First-principles data

AM05 gives PdTa (P4/nmm, No. 129) a mean density of states in a window of roughly ±0.4 eV centred on E_F of 0.606 states/eV per atom.
HISS gives Pd_Rh in CoRh4V4 (I4/mmm, No. 139) (1-in-12 replacement) (remark: doubtful: the cell isn't fully relaxed) a mean density of states in a window of roughly ±0.4 eV centred on E_F of 0.525 states/eV per atom.
DFT (PBEsol) predicts that the (001) surface of Sc5CN4 (I4/m) (6.7 Å film) has a surface energy γ of 1.38 J m-2.
r2SCAN meta-GGA predicts that Ag7Au4 (P-6m2, No. 187) has a cell length a of 9.125 Å and a cell length c of 2.814 Å.